According to PBEsol, monoclinic Al6As5P (space group #8) has a Vickers hardness H_V from an empirical formula of 6.100 GPa, a longitudinal sound velocity v_l (polycrystalline) of 6.066 km s⁻¹, a shear sound speed (polycrystalline) of 3.401 km s⁻¹ and a Debye temperature derived from elastic moduli of 399.3 K.

At the PBEsol level, Al2GaB3N6 (space group P31m) shows a Vickers hardness H_V from an empirical formula of 21.46 GPa, a longitudinal sound velocity v_l (polycrystalline) of 10.49 km s⁻¹, a shear sound speed (polycrystalline) of 5.963 km s⁻¹ and a Debye temperature derived from elastic moduli of 974.2 K.

At the PBEsol level, SnSi7GeC (space group Cm) shows a Vickers hardness H_V from an empirical formula of 8.159 GPa, a longitudinal sound velocity v_l (polycrystalline) of 6.879 km s⁻¹, a shear sound speed (polycrystalline) of 3.937 km s⁻¹ and a Debye temperature derived from elastic moduli of 487.6 K.

At the PBEsol level, orthorhombic Ge3SiSn6 (space group #44) shows a Vickers hardness H_V from an empirical formula of 3.903 GPa, a longitudinal sound velocity v_l (polycrystalline) of 3.963 km s⁻¹, a shear sound speed (polycrystalline) of 2.187 km s⁻¹ and a Debye temperature derived from elastic moduli of 235.0 K.

At the PBEsol level, monoclinic AsGa3In3P5 (space group #6) shows a Vickers hardness H_V from an empirical formula of 4.329 GPa, a longitudinal sound velocity v_l (polycrystalline) of 4.836 km s⁻¹, a shear sound speed (polycrystalline) of 2.533 km s⁻¹ and a Debye temperature derived from elastic moduli of 291.4 K.

At the PBEsol level, orthorhombic Al2As5Ga4P (space group #21) shows a Vickers hardness H_V from an empirical formula of 6.521 GPa, a longitudinal sound velocity v_l (polycrystalline) of 5.327 km s⁻¹, a shear sound speed (polycrystalline) of 3.068 km s⁻¹ and a Debye temperature derived from elastic moduli of 360.5 K.

At the vdW-DF-cx level, cubic C7Sn (space group #215) shows a Vickers hardness H_V from an empirical formula of 28.98 GPa, a longitudinal sound velocity v_l (polycrystalline) of 10.07 km s⁻¹, a shear sound speed (polycrystalline) of 6.080 km s⁻¹ and a Debye temperature derived from elastic moduli of 996.1 K.

At the PET-OMat-S (machine-learned potential) level, Si4Sn3Ge (space group P-43m) shows a Vickers hardness H_V from an empirical formula of 5.671 GPa.

At the PBEsol level, trigonal AsIn6P5 (space group #157) shows a Vickers hardness H_V from an empirical formula of 4.657 GPa, a longitudinal sound velocity v_l (polycrystalline) of 4.632 km s⁻¹, a shear sound speed (polycrystalline) of 2.503 km s⁻¹ and a Debye temperature derived from elastic moduli of 281.4 K.

According to PET-MAD-S 1.6 (machine-learned potential), Al3GaSb4 (space group P-43m) has a Vickers hardness H_V from an empirical formula of 3.987 GPa, a longitudinal sound velocity v_l (polycrystalline) of 4.361 km s⁻¹, a shear sound speed (polycrystalline) of 2.422 km s⁻¹ and a Debye temperature derived from elastic moduli of 260.2 K.